Computed values

| Compound | Symmetry | System | Theory | Remark | Result |
|---|---|---|---|---|---|
| ordered AgTe₀.₅SSe₀.₅ (010) | #36 | 4.2 Å film | DFT (PBEsol) | - | IP 5.03 eV |
| La₂Rh₃Ge | #194 | aluminum dopant on a germanium site, 1 in 6 | DFT (PBEsol) | - | density of electronic states g(E) within roughly 0.4 eV on either side of the Fermi level 0.634 states/eV per atom |
| Mo5B2P | Fmmm | S substituting for P, 1 in 4 | DFT (PBEsol) | - | density of electronic states g(E) within roughly 0.4 eV on either side of the Fermi level 0.637 states/eV per atom |
| CdRh₂O₄ | #227 | neutral rhodium antisite on the cadmium site, 28-atom cell | vdW-DF-cx | - | M_tot per cell 3 μ_B; highest spin magnetic moment among all atomic sites 1.825 μ_B |
| Cs₄H₂FBr | #47 | - | DFT-LDA | - | cell volume per atom 32.3 Å³ per atom |
| Pd₂NiGe₄ (101̄1) | #166 | 9.9 Å film | HSE06 hybrid DFT | - | calculated VBM–CBM gap 0.00 eV |
| Mg3RhAl3Si2 | P31m | neutral Si-on-Mg antisite, 54-atom cell, from the pure elements | SCAN | doubtful: it includes the strain energy of another functional's geometry | formation energy 1.29 eV |
| MgMnTeO₆ | #149 | neutral native tellurium interstitial, 27-atom cell, from the pure elements | DFT (PBEsol) | not the ground state | formation energy 3.85 eV |
| hexagonal nickel nitride | - | phosphorus dopant on a nitrogen site, 25% P | AM05 | - | density of electronic states g(E) within roughly 0.4 eV on either side of the Fermi level 0.692 states/eV per atom |
| CsCuCoS₂ (100) | #119 | 3.8 Å film | r2SCAN meta-GGA | doubtful | work function 3.89 eV |
| ordered InP₀.₅As₀.₅ | #8 | iron dopant on an indium site (site 1 of 8), 1 in 16 | HSE12s | - | calculated gap between the highest occupied and lowest unoccupied levels 0.000 eV; M_tot per cell 3 μ_B; highest spin magnetic moment among all atomic sites 3.500 μ_B |
| Ta₂Se | #129 | germanium dopant on a tantalum site (13-fold site), 6.25% Ge | r²SCAN+D3(BJ) | - | lattice parameter a 3.378 Å; c-axis lattice parameter 9.917 Å; ⟨dNN⟩ (dopant site, 13-fold coordination) 2.997 Å; volumetric strain based on volume per atom 0.986 % |
| SrAg2S2 | P-3m1 | - | LAK | doubtful: it includes the strain energy of another functional's geometry | formation energy -1.11 eV/atom |
| Ru₂CuAl₃ | #129 | neutral boron interstitial, 24-atom cell, from the pure elements | r2SCAN meta-GGA | - | formation energy 3.23 eV |
| NbCu₂ | #139 | - | DFT (PBEsol) | without LO-TO splitting | highest Γ-point phonon frequency 230 cm⁻¹ |
| Mg2AlBiO6 | R3 | neutral Mg vacancy (site 2 of 2), 40-atom cell, from the pure elements | SevenNet-0 (machine-learned potential) | - | formation energy 7.09 eV |
| GdCu | - | (110) film, about 12 Å thick | HSE06 hybrid DFT | - | density of electronic states g(E) within roughly 0.2 eV on either side of the Fermi level 0.664 states/eV per atom; spin polarisation near the Fermi level 12.82 %; highest spin magnetic moment among all atomic sites 7.346 μ_B |
| CaHOAt (010) | #12 | 10.4 Å film | DFT (PBEsol) | - | IP 5.53 eV |
| FeNi₆ (100) | #139 | 6.1 Å film | DFT (PBEsol) | - | magnetic moment per atom 0.99 μB/atom |
| Bi2Sb4Se4Te5 | P1 | neutral Te vacancy (site 2 of 5), 30-atom cell, from the pure elements | r²SCAN+D3(BJ) | - | formation energy 1.75 eV |
| In4AlN5 | I-4m2 | (100) surface, 5.1 Å film | DFT (PBEsol) | doubtful: the cells may differ in a second way, such as a distortion that only some of them made, so their differences needn't come from the stated change | E_vac − E_CBM 4.69 eV |
| Cr3Si-type Mo₃Pt | - | iridium dopant on a platinum site, 12.5% Ir | r²SCAN+SOC | doubtful | density of electronic states g(E) within roughly 0.4 eV on either side of the Fermi level 0.991 states/eV per atom |
| Tl₂VCl₆ | #225 | - | r2SCAN meta-GGA | - | density of electronic states g(E) within roughly 0.4 eV on either side of the Fermi level 0.434 states/eV per atom; spin polarisation near the Fermi level 100 %; highest spin magnetic moment among all atomic sites 1.149 μ_B |
| Pd₂PtGe₂ | #36 | - | PET-MAD-S 1.6 (machine-learned potential) | - | Hill-averaged shear modulus GH 33.26 GPa; VRH-averaged elastic modulus E 92.44 GPa; Hill-averaged Poisson ratio 0.390; polycrystalline longitudinal sound velocity 3.990 km/s; vt (polycrystal) 1.697 km/s; Debye temperature ΘD from the average sound velocity 227.1 K |
| SrAl | #63 | neutral missing strontium atom, 32-atom cell, Al-rich | r²SCAN+SOC | doubtful: it includes the strain energy of another functional's geometry | formation energy 0.58 eV |
| Ba₃Rh₂O₇ | #139 | neutral missing oxygen atom (site 2 of 3), 24-atom cell, from the pure elements | HSE06 hybrid DFT | doubtful: it includes the strain energy of another functional's geometry | formation energy 2.39 eV |
| Ti₂Ni₃Si₄ | #64 | - | PET-OMat-S (machine-learned potential) | - | formation energy -0.69 eV/atom |
| MgCu₂SiS₂Se₂ | #5 | - | MS0 | - | calculated max. energy gap near EF 1.773 eV; calculated gap between the highest occupied and lowest unoccupied levels 1.773 eV |
| TiMnRuSn (110) | #216 | 8.7 Å film | MVS | doubtful | work function 4.33 eV |
| CaZrNi2Sb2 | R3m | (11-20) surface, 8.7 Å film | DFT-LDA | - | E_vac − E_CBM 3.81 eV |
| Sr₄In₂N | #141 | boron dopant on a nitrogen site, 1 in 4 | r2SCAN meta-GGA | doubtful: a missing or small moment may come from starting with too little spin, or none | density of electronic states g(E) within roughly 0.4 eV on either side of the Fermi level 0.624 states/eV per atom |
| BiNO₄ | #39 | 2D sheet, 2 layers | DFT-LDA | - | E_vac − E_CBM 5.74 eV |